β-Al0.75In0.25GaO3–β-Al1.5In0.25Ga0.25O3 heterointerface on a (010) β-Al0.75In0.25GaO3 substrate by a dielectric-dependent hybrid with spin–orbit coupling -> conduction band offset E_c(β-Al1.5In0.25Ga0.25O3) − E_c(β-Al0.75In0.25GaO3) 0.461 eV, computed bandgap of β-Al0.75In0.25GaO3 5.55 eV, computed bandgap of β-Al1.5In0.25Ga0.25O3 6.19 eV
Si0.46875Ge0.53125/Si on Si0.75Ge0.25(001) by HSE06 with spin–orbit coupling -> conduction band offset E_c(Si) − E_c(Si0.46875Ge0.53125) -0.344 eV, valence band offset E_v(Si0.46875Ge0.53125) − E_v(Si) 0.426 eV, computed bandgap of Si0.46875Ge0.53125 0.879 eV, computed bandgap of Si 0.961 eV
InGaAs (In content 18.75%)–Al0.4375Ga0.5625As0.9375Sb0.0625 heterointerface on a (001) GaAs substrate by HSE06 with spin–orbit coupling -> conduction band offset E_c(Al0.4375Ga0.5625As0.9375Sb0.0625) − E_c(In0.1875Ga0.8125As) 0.534 eV, valence band offset E_v(In0.1875Ga0.8125As) − E_v(Al0.4375Ga0.5625As0.9375Sb0.0625) 0.196 eV, computed bandgap of In0.1875Ga0.8125As 1.03 eV, computed bandgap of Al0.4375Ga0.5625As0.9375Sb0.0625 1.77 eV
InGaAs (In content 93.75%)–AlSb heterointerface on a (001) In0.75Al0.25As substrate by HSE06 with spin–orbit coupling -> conduction band offset E_c(AlSb) − E_c(In0.9375Ga0.0625As) 1.21 eV, valence band offset E_v(In0.9375Ga0.0625As) − E_v(AlSb) -0.301 eV, computed bandgap of In0.9375Ga0.0625As 0.333 eV, computed bandgap of AlSb 1.24 eV
InGaAs (In content 43.75%)–In0.375Al0.25Ga0.375As heterointerface on a (001) In0.5Al0.5As substrate by HSE06 with spin–orbit coupling -> conduction band offset E_c(In0.375Al0.25Ga0.375As) − E_c(In0.4375Ga0.5625As) 0.263 eV, valence band offset E_v(In0.4375Ga0.5625As) − E_v(In0.375Al0.25Ga0.375As) 0.107 eV, computed bandgap of In0.4375Ga0.5625As 0.645 eV, computed bandgap of In0.375Al0.25Ga0.375As 1.02 eV
InGaSb (In content 56.25%)–InAlSb (In content 25%) heterointerface on a (001) In0.25Al0.75Sb substrate by HSE06 with spin–orbit coupling -> conduction band offset E_c(In0.25Al0.75Sb) − E_c(In0.5625Ga0.4375Sb) 0.807 eV, valence band offset E_v(In0.5625Ga0.4375Sb) − E_v(In0.25Al0.75Sb) 0.402 eV, computed bandgap of In0.5625Ga0.4375Sb 0.209 eV, computed bandgap of In0.25Al0.75Sb 1.42 eV
InGaN (In content 12.5%)–AlGaN (Al content 25%) heterointerface on a (0001) GaN substrate by HSE06 with spin–orbit coupling -> conduction band offset E_c(Al0.25Ga0.75N) − E_c(In0.125Ga0.875N) 0.628 eV, computed bandgap of In0.125Ga0.875N 2.75 eV, computed bandgap of Al0.25Ga0.75N 3.68 eV
ZnCdTe (Zn content 50%)–MgTe heterointerface on a (001) Zn0.5Cd0.5Te substrate by HSE06 with spin–orbit coupling -> conduction band offset E_c(MgTe) − E_c(Zn0.5Cd0.5Te) 0.762 eV, valence band offset E_v(Zn0.5Cd0.5Te) − E_v(MgTe) 0.704 eV, computed bandgap of Zn0.5Cd0.5Te 1.56 eV, computed bandgap of MgTe 3.02 eV
Al0.125Ga0.875As0.5625Sb0.4375/In0.4375Al0.5625As on InP(001) by HSE06 with spin–orbit coupling -> conduction band offset E_c(In0.4375Al0.5625As) − E_c(Al0.125Ga0.875As0.5625Sb0.4375) 0.0654 eV, valence band offset E_v(Al0.125Ga0.875As0.5625Sb0.4375) − E_v(In0.4375Al0.5625As) 0.619 eV, computed bandgap of Al0.125Ga0.875As0.5625Sb0.4375 0.843 eV, computed bandgap of In0.4375Al0.5625As 1.53 eV
InAs/In0.1875Al0.8125As0.6875Sb0.3125 on InP(001) by HSE06 with spin–orbit coupling -> conduction band offset E_c(In0.1875Al0.8125As0.6875Sb0.3125) − E_c(InAs) 1.12 eV, valence band offset E_v(InAs) − E_v(In0.1875Al0.8125As0.6875Sb0.3125) 0.179 eV, computed bandgap of InAs 0.319 eV, computed bandgap of In0.1875Al0.8125As0.6875Sb0.3125 1.62 eV
In0.5Ga0.5As0.9375Sb0.0625–Al0.0625Ga0.9375As0.875Sb0.125 heterointerface on a (001) InP substrate by HSE06 with spin–orbit coupling -> conduction band offset E_c(Al0.0625Ga0.9375As0.875Sb0.125) − E_c(In0.5Ga0.5As0.9375Sb0.0625) 0.240 eV, valence band offset E_v(In0.5Ga0.5As0.9375Sb0.0625) − E_v(Al0.0625Ga0.9375As0.875Sb0.125) -0.137 eV, computed bandgap of In0.5Ga0.5As0.9375Sb0.0625 0.562 eV, computed bandgap of Al0.0625Ga0.9375As0.875Sb0.125 0.666 eV
β-Al0.5In0.25Ga1.25O3–β-(Al0.75Ga0.25)2O3 heterointerface on a (001) β-Al0.75Ga1.25O3 substrate by a dielectric-dependent hybrid with spin–orbit coupling -> conduction band offset E_c(β-(Al0.75Ga0.25)2O3) − E_c(β-Al0.5In0.25Ga1.25O3) 1.15 eV, computed bandgap of β-Al0.5In0.25Ga1.25O3 5.26 eV, computed bandgap of β-(Al0.75Ga0.25)2O3 6.83 eV
In0.5Ga0.5As/GaAs0.5Sb0.5 on InP(001) by HSE06 with spin–orbit coupling -> conduction band offset E_c(GaAs0.5Sb0.5) − E_c(In0.5Ga0.5As) 0.447 eV, valence band offset E_v(In0.5Ga0.5As) − E_v(GaAs0.5Sb0.5) -0.357 eV, computed bandgap of In0.5Ga0.5As 0.652 eV, computed bandgap of GaAs0.5Sb0.5 0.741 eV
GaAsSb (Sb content 93.75%)–InGaAs (In content 50%) heterointerface on a (001) InP substrate by HSE06 with spin–orbit coupling -> conduction band offset E_c(In0.5Ga0.5As) − E_c(GaAs0.0625Sb0.9375) -0.807 eV, valence band offset E_v(GaAs0.0625Sb0.9375) − E_v(In0.5Ga0.5As) 0.771 eV, computed bandgap of GaAs0.0625Sb0.9375 0.688 eV, computed bandgap of In0.5Ga0.5As 0.652 eV
GaAs0.9375P0.0625/Al0.8125Ga0.1875As on GaAs(001) by HSE06 with spin–orbit coupling -> conduction band offset E_c(Al0.8125Ga0.1875As) − E_c(GaAs0.9375P0.0625) 0.158 eV, valence band offset E_v(GaAs0.9375P0.0625) − E_v(Al0.8125Ga0.1875As) 0.455 eV, computed bandgap of GaAs0.9375P0.0625 1.35 eV, computed bandgap of Al0.8125Ga0.1875As 1.97 eV
In0.375Ga0.625N/In0.125Ga0.875N on In0.375Ga0.625N(0001) by HSE06 with spin–orbit coupling -> conduction band offset E_c(In0.125Ga0.875N) − E_c(In0.375Ga0.625N) 0.438 eV, computed bandgap of In0.375Ga0.625N 1.87 eV, computed bandgap of In0.125Ga0.875N 2.41 eV
In0.25Ga0.75As0.6875Sb0.3125/AlAs0.5Sb0.5 on InP(001) by HSE06 with spin–orbit coupling -> conduction band offset E_c(AlAs0.5Sb0.5) − E_c(In0.25Ga0.75As0.6875Sb0.3125) 0.637 eV, valence band offset E_v(In0.25Ga0.75As0.6875Sb0.3125) − E_v(AlAs0.5Sb0.5) 0.380 eV, computed bandgap of In0.25Ga0.75As0.6875Sb0.3125 0.550 eV, computed bandgap of AlAs0.5Sb0.5 1.57 eV
β-Al0.5In0.25Ga1.25O3–β-(Al0.625Ga0.375)2O3 heterointerface on a (010) β-Ga2O3 substrate by a dielectric-dependent hybrid with spin–orbit coupling -> conduction band offset E_c(β-(Al0.625Ga0.375)2O3) − E_c(β-Al0.5In0.25Ga1.25O3) 1.04 eV, computed bandgap of β-Al0.5In0.25Ga1.25O3 5.17 eV, computed bandgap of β-(Al0.625Ga0.375)2O3 6.37 eV
β-(In0.125Ga0.875)2O3–β-(Al0.75Ga0.25)2O3 heterointerface on a (010) β-Al0.5Ga1.5O3 substrate by a dielectric-dependent hybrid with spin–orbit coupling -> conduction band offset E_c(β-(Al0.75Ga0.25)2O3) − E_c(β-(In0.125Ga0.875)2O3) 1.77 eV, computed bandgap of β-(In0.125Ga0.875)2O3 4.89 eV, computed bandgap of β-(Al0.75Ga0.25)2O3 6.78 eV
In0.4375Ga0.5625As0.75P0.25–AlGaAs (Al content 50%) heterointerface on a (001) GaAs substrate by HSE06 with spin–orbit coupling -> conduction band offset E_c(Al0.5Ga0.5As) − E_c(In0.4375Ga0.5625As0.75P0.25) 0.577 eV, valence band offset E_v(In0.4375Ga0.5625As0.75P0.25) − E_v(Al0.5Ga0.5As) 0.323 eV, computed bandgap of In0.4375Ga0.5625As0.75P0.25 1.06 eV, computed bandgap of Al0.5Ga0.5As 1.96 eV
InAlAs (In content 50%)–GaSb heterointerface on a (001) In0.875Al0.125As substrate by HSE06 with spin–orbit coupling -> conduction band offset E_c(GaSb) − E_c(In0.5Al0.5As) 0.356 eV, valence band offset E_v(In0.5Al0.5As) − E_v(GaSb) -0.840 eV, computed bandgap of In0.5Al0.5As 1.14 eV, computed bandgap of GaSb 0.655 eV
CdTe–ZnMgTe (Zn content 43.75%) heterointerface on a (110) Zn0.4375Mg0.5625Te substrate by HSE06 with spin–orbit coupling -> conduction band offset E_c(Zn0.4375Mg0.5625Te) − E_c(CdTe) 0.668 eV, valence band offset E_v(CdTe) − E_v(Zn0.4375Mg0.5625Te) 0.577 eV, computed bandgap of CdTe 1.21 eV, computed bandgap of Zn0.4375Mg0.5625Te 2.45 eV
ZnCdSe (Zn content 50%)–Zn0.375Cd0.4375Mg0.1875Se heterointerface on a (001) InP substrate by HSE06 with spin–orbit coupling -> conduction band offset E_c(Zn0.375Cd0.4375Mg0.1875Se) − E_c(Zn0.5Cd0.5Se) 0.122 eV, valence band offset E_v(Zn0.5Cd0.5Se) − E_v(Zn0.375Cd0.4375Mg0.1875Se) 0.137 eV, computed bandgap of Zn0.5Cd0.5Se 1.75 eV, computed bandgap of Zn0.375Cd0.4375Mg0.1875Se 2.01 eV
ZnCdSe (Zn content 37.5%)–Cd0.375Mg0.625S0.625Se0.375 heterointerface on a (001) Zn0.625Cd0.375Se substrate by HSE06 with spin–orbit coupling -> conduction band offset E_c(Cd0.375Mg0.625S0.625Se0.375) − E_c(Zn0.375Cd0.625Se) 0.548 eV, valence band offset E_v(Zn0.375Cd0.625Se) − E_v(Cd0.375Mg0.625S0.625Se0.375) 0.836 eV, computed bandgap of Zn0.375Cd0.625Se 1.60 eV, computed bandgap of Cd0.375Mg0.625S0.625Se0.375 2.99 eV
In0.8125Al0.1875As0.875Sb0.125–InAlSb (In content 25%) heterointerface on a (110) In0.25Al0.75Sb substrate by HSE06 with spin–orbit coupling -> conduction band offset E_c(In0.25Al0.75Sb) − E_c(In0.8125Al0.1875As0.875Sb0.125) 1.49 eV, valence band offset E_v(In0.8125Al0.1875As0.875Sb0.125) − E_v(In0.25Al0.75Sb) -0.150 eV, computed bandgap of In0.8125Al0.1875As0.875Sb0.125 0.0716 eV, computed bandgap of In0.25Al0.75Sb 1.41 eV
ZnSe–AlP heterointerface on a (110) GaAs0.34P0.66 substrate by HSE06 with spin–orbit coupling (remark: this method failed a lab check: barrier for electrons) -> conduction band offset E_c(AlP) − E_c(ZnSe) -0.279 eV
In0.5Ga0.5As0.9375Sb0.0625–In0.125Al0.625Ga0.25As0.5Sb0.5 heterointerface on a (001) InP substrate by HSE06 with spin–orbit coupling -> conduction band offset E_c(In0.125Al0.625Ga0.25As0.5Sb0.5) − E_c(In0.5Ga0.5As0.9375Sb0.0625) 1.01 eV, valence band offset E_v(In0.5Ga0.5As0.9375Sb0.0625) − E_v(In0.125Al0.625Ga0.25As0.5Sb0.5) -0.0529 eV, computed bandgap of In0.5Ga0.5As0.9375Sb0.0625 0.562 eV, computed bandgap of In0.125Al0.625Ga0.25As0.5Sb0.5 1.52 eV
InGaAs (In content 56.25%)–AlAsSb (Sb content 12.5%) heterointerface on a (001) InP substrate by HSE06 with spin–orbit coupling -> conduction band offset E_c(AlAs0.875Sb0.125) − E_c(In0.5625Ga0.4375As) 0.673 eV, valence band offset E_v(In0.5625Ga0.4375As) − E_v(AlAs0.875Sb0.125) 0.263 eV, computed bandgap of In0.5625Ga0.4375As 0.601 eV, computed bandgap of AlAs0.875Sb0.125 1.54 eV
ZnCdSe (Zn content 68.75%)–CdSe heterointerface on a (001) CdS0.8125Se0.1875 substrate by HSE06 with spin–orbit coupling -> conduction band offset E_c(CdSe) − E_c(Zn0.6875Cd0.3125Se) -0.463 eV, valence band offset E_v(Zn0.6875Cd0.3125Se) − E_v(CdSe) -0.0173 eV, computed bandgap of Zn0.6875Cd0.3125Se 1.80 eV, computed bandgap of CdSe 1.32 eV
AgNbO3/NaSbO3 on NdGaO3(001) by a dielectric-dependent hybrid with spin–orbit coupling (remark: this method failed a lab check: barrier for electrons) -> conduction band offset E_c(NaSbO3) − E_c(AgNbO3) -0.290 eV
HgCdTe (Hg content 68.75%)–ZnCdTe (Zn content 37.5%) heterointerface on a (001) CdTe substrate by HSE06 with spin–orbit coupling -> conduction band offset E_c(Zn0.375Cd0.625Te) − E_c(Hg0.6875Cd0.3125Te) 0.932 eV, valence band offset E_v(Hg0.6875Cd0.3125Te) − E_v(Zn0.375Cd0.625Te) 0.265 eV, computed bandgap of Hg0.6875Cd0.3125Te 0.105 eV, computed bandgap of Zn0.375Cd0.625Te 1.30 eV
AlGaN (Al content 31.25%)–AlGaN (Al content 12.5%) heterointerface on a (0001) GaN substrate by HSE06 with spin–orbit coupling -> conduction band offset E_c(Al0.125Ga0.875N) − E_c(Al0.3125Ga0.6875N) -0.217 eV, computed bandgap of Al0.3125Ga0.6875N 3.80 eV, computed bandgap of Al0.125Ga0.875N 3.47 eV